Computed values

OFR2 gives the (110) surface of Ca4ZnAl (P4/mmm) (13.0 Å film) (remark: doubtful) a density of states within about 0.2 eV of the Fermi energy of 0.800 states/eV per atom.
HSE06 predicts that the (101) surface of tetragonal Th₂Ge (thorium germanide) (I4/mcm, #140) (4.6 Å thick film) has a density of states within about 0.2 eV of the Fermi energy of 0.695 states/eV per atom.
r²SCAN gives the (100) surface of Ti3In (Pmmn) (11.8 Å film) a density of states within about 0.2 eV of the Fermi energy of 1.080 states/eV per atom.
PBEsol+SOC gives Co2PtSi2 (P4/mbm) a density of states within about 0.2 eV of the Fermi energy of 0.596 states/eV per atom.
HSEsol gives a (110)-oriented tetragonal Sc-Rh-Ga compound Sc₄RhGa₃ surface (P4/mmm, #123) (11.6 Å thick film) (remark: doubtful) a density of states within about 0.2 eV of the Fermi energy of 0.473 states/eV per atom.
PBEsol predicts that MgSc4Ag (P4/mmm) has a density of states within about 0.2 eV of the Fermi energy of 1.897 states/eV per atom, a modulus of rigidity (Hill average) of 24.54 GPa, a Young's modulus (Voigt–Reuss–Hill average) of 64.64 GPa, a stiffness matrix element C11 of 86.18 GPa, a stiffness matrix element C12 of 33.75 GPa and a stiffness matrix element C13 of 55.04 GPa.
r²SCAN+SOC gives the (100) surface of Nb5In2 (C2/m) (9.9 Å film) a density of states within about 0.2 eV of the Fermi energy of 0.767 states/eV per atom.
optB88-vdW predicts that a (110)-oriented cubic Ca-Cu-Bi compound CaCuBi surface (F4̄3m, #216) (11.6 Å thick film) has a density of states within about 0.2 eV of the Fermi energy of 0.097 states/eV per atom.